DFT results

CoIr2Ni5Si8 (space group Pm) by optB88-vdW -> calculated band gap 0.00 eV
In4PAs3 (space group R3m), +2.4% strain along [11-20], no Poisson relaxation by DFT-LDA -> calculated band gap 0.00 eV
GeSiO4 (space group C222_1) by TPSS -> calculated band gap 4.48 eV
BN (space group Fmm2), pressurized to 2 GPa by HSE -> calculated band gap 4.32 eV [experiment: BN (phase not stated) at ambient pressure: band gap = 6.4 eV (300 K, indirect)]